Computed values

Compound  System  Method  Remark  Et − Ev (+1/-1), Al0.25Ga0.75N [eV]
N vacancy with added O near the interface of Si3N4 on the polar faces of Al0.25Ga0.75N  in Al0.25Ga0.75N, 1.4 Å from the metal-polar Al0.25Ga0.75N(0001)/Si3N4 interface (no. 1)  HSE  one site in one model; one charge is only metastable; this method missed its lab check  4.03